[a mean-field microkinetic model on r2SCAN+rVV10//rev-vdW-DF2 (worse than guessing on published processes)] thermal ALD of NiAl on Al-terminated NiAl(100) from NiCp(NO), then Al(CH3CH(CH2)CH3)3, doses: 10 Pa for 2 s then 100 Pa for 10 s, with 5 s purges (remark: this model missed its lab check; growth from the precursor alone may be false; the precursor already loosens a ligand as it lands; the model has no sink for the precursor's carbon, so any that stays limits growth; saturation is unsure, as dense layers rebuild the surface; no growth of NiAl, with solid C favoured; that may be false, as this functional puts deposition too far uphill; the co-reactant alone keeps depositing its own metal): net areal density of Al atoms added per cycle at 200 °C = 0.00 atoms/nm², net areal density of Ni atoms added per cycle at 200 °C = 0.00 atoms/nm², net areal density of Al atoms added per cycle at 300 °C = 0.00 atoms/nm², net areal density of Ni atoms added per cycle at 300 °C = 0.00 atoms/nm², net areal density of Al atoms added per cycle at 400 °C = 0.00 atoms/nm², net areal density of Ni atoms added per cycle at 400 °C = 0.00 atoms/nm²
[a mean-field microkinetic model on RPBE//rev-vdW-DF2 (worse than guessing on published processes)] AB-type thermal ALD process for Ni2Al3 on Al-terminated Ni2Al3(10-11) (A = Ni(tmeda)Cl2, B = Al(CH3)3), doses: 10 Pa for 2 s then 100 Pa for 10 s, with 5 s purges, tmeda: tetramethylethylenediamine (remark: this model missed its lab check; the precursor already loosens a ligand as it lands; the model has no sink for the precursor's carbon, so any that stays limits growth; the precursor may be bound too weakly, as this method favours another spin; saturation is unsure, as dense layers rebuild the surface; no growth of Ni2Al3, with solid C favoured; that may be false, as this functional puts deposition too far uphill; the co-reactant alone keeps depositing its own metal; a gap in growth may be false, as a full layer can jam in the model): net areal density of Al atoms added per cycle at 300 °C = 0.31 atoms/nm², net areal density of Ni atoms added per cycle at 300 °C = 0.00 atoms/nm²
[a mean-field microkinetic model on RPBE//rev-vdW-DF2 (worse than guessing on published processes)] CoAl on Al/Co-terminated CoAl(110) (thermal ALD, dosing order: Co(Me-amd)2, AlCl3, H2), doses: 10 Pa for 2 s then 100 Pa for 10 s then 100 Pa for 10 s, with 5 s purges, Me-amd: N,N'-dimethylacetamidinate (remark: this model missed its lab check; the model has no sink for the precursor's carbon, so any that stays limits growth; no growth of CoAl; that may be false, as this functional puts deposition too far uphill; not yet steady): net areal density of Al atoms added per cycle at 400 °C = -0.023 atoms/nm²
[a mean-field microkinetic model on rev-vdW-DF2 (worse than guessing on published processes)] thermal ALD of RuAl on Al/Ru-terminated RuAl(110) from Ru(CO)5, then AlH3(N(CH3)3), doses: 10 Pa for 2 s then 100 Pa for 10 s, with 5 s purges (remark: this model missed its lab check; growth from the precursor alone may be false; the model has no sink for the precursor's carbon, so any that stays limits growth; unlimited, CVD-like growth from an endless supply of gas, off the film's composition, with solid C favoured; the co-reactant alone keeps depositing its own metal): net areal density of Al atoms added per cycle at 200 °C = 1.1e+07 atoms/nm², net areal density of Ru atoms added per cycle at 200 °C = 54 atoms/nm², net areal density of Al atoms added per cycle at 300 °C = 1.2e+07 atoms/nm², net areal density of Ru atoms added per cycle at 300 °C = 13000 atoms/nm², net areal density of Al atoms added per cycle at 400 °C = 1.1e+07 atoms/nm², net areal density of Ru atoms added per cycle at 400 °C = 130000 atoms/nm²
[a mean-field microkinetic model on r2SCAN+rVV10//rev-vdW-DF2 (worse than guessing on published processes)] thermal ALD of CuAl2 on Al/Cu-terminated θ-CuAl2(101) from [Cu(iPr-amd)]2, then AlH3(N(CH3)3), doses: 10 Pa for 2 s then 100 Pa for 10 s, with 5 s purges, iPr-amd: N,N'-diisopropylacetamidinate (remark: this model missed its lab check; growth from the precursor alone may be false; the precursor already loosens a ligand as it lands; the model has no sink for the precursor's carbon, so any that stays limits growth; saturation is unsure, as dense layers rebuild the surface; unlimited, CVD-like growth from an endless supply of gas, off the film's composition, with solid AlN favoured; the co-reactant alone keeps depositing its own metal): net areal density of Al atoms added per cycle at 400 °C = 15 atoms/nm², net areal density of Cu atoms added per cycle at 400 °C = 5500 atoms/nm²